Computed values

According to optB88-vdW//r2SCAN+rVV10, the reaction HfCp2Cl2 → Hf(C5H5)2Cl* + Cl* (HfCp2Cl2 = dichlorobis(cyclopentadienyl)hafnium) at a full inhibitor layer of bis(dimethylamino)dimethylsilane (bound by SiMe2(NMe2)2 → SiC6H17N2* + ½ H2; 1.9 per nm²) on clean Ru(0001) surface (in-plane cell area 1.57 nm²) (remark: not checked against measurements; a product has no bond to the surface, and might desorb; the inhibitors move aside, over an unknown barrier) has a reaction energy to the adsorbed products, relative to the separated reactants of 0.37 eV.
According to r2SCAN+rVV10//rev-vdW-DF2, formation of cyclo[CH2CH2CH2CH2CH2CH]* and H* from cyclo[CH2CH2CH2CH2CH2CH2]* on the Mo(111) facet (remark: not checked against measurements) has a reaction energy at infinite separation of the adsorbed species of -0.47 eV.